Calculations on TaWCo4 (No. 164) with PBEsol+DMFT yield a max. long-lived d moment (PM state) of 0.296 μ_B, an instantaneous d-shell moment (maximum over sites) of 1.498 μ_B and a quasiparticle mass renormalization of 1.365.
With PBEsol+DMFT, we obtain for FeNi3 (P4/mmm) (on the lattice of FePt3) a max. long-lived d moment (PM state) of 2.879 μ_B and an instantaneous d-shell moment (maximum over sites) of 2.985 μ_B.
With PBEsol+DMFT, we obtain for MnCo3 (No. 166) a max. long-lived d moment (PM state) of 2.867 μ_B and an instantaneous d-shell moment (maximum over sites) of 3.261 μ_B.
With PBEsol+DMFT, we obtain for NbCoNiAl (No. 216) a max. long-lived d moment (PM state) of 0.433 μ_B, an instantaneous d-shell moment (maximum over sites) of 1.717 μ_B and a quasiparticle mass renormalization of 1.518.
Calculations on ZrTiCo2 (P42/mmc) with PBEsol+DMFT yield a max. long-lived d moment (PM state) of 0.544 μ_B, an instantaneous d-shell moment (maximum over sites) of 1.626 μ_B and a quasiparticle mass renormalization of 1.798.
Calculations on CoCu2 (No. 164) with PBEsol+DMFT yield a max. long-lived d moment (PM state) of 0.897 μ_B, an instantaneous d-shell moment (maximum over sites) of 1.617 μ_B and a quasiparticle mass renormalization of 2.557.
Calculations on CrTi2HfN4 (No. 160) with PBEsol+DMFT yield a max. long-lived d moment (PM state) of 1.859 μ_B and an instantaneous d-shell moment (maximum over sites) of 2.408 μ_B.
With PBEsol+DMFT, we obtain for Ti3Co3NiPtAl2 (No. 8) (-3.6% [010] uniaxial strain, lateral dimensions fixed) a max. long-lived d moment (PM state) of 0.524 μ_B, an instantaneous d-shell moment (maximum over sites) of 1.603 μ_B and a quasiparticle mass renormalization of 1.529.
Calculations on MnRuBi3 (No. 65) with PBEsol+DMFT yield a max. long-lived d moment (PM state) of 3.997 μ_B and an instantaneous d-shell moment (maximum over sites) of 4.070 μ_B.
With PBEsol+DMFT, we obtain for Ni2S (No. 63) a max. long-lived d moment (PM state) of 0.143 μ_B, an instantaneous d-shell moment (maximum over sites) of 1.045 μ_B and a quasiparticle mass renormalization of 1.533.
With PBEsol+DMFT, we obtain for Ti4CuNi (P4/mmm) a max. long-lived d moment (PM state) of 0.110 μ_B, an instantaneous d-shell moment (maximum over sites) of 1.674 μ_B and a quasiparticle mass renormalization of 1.221.
Calculations on Mo3Al4 (No. 139) with PBEsol+DMFT yield a max. long-lived d moment (PM state) of 0.356 μ_B, an instantaneous d-shell moment (maximum over sites) of 1.801 μ_B and a quasiparticle mass renormalization of 1.172.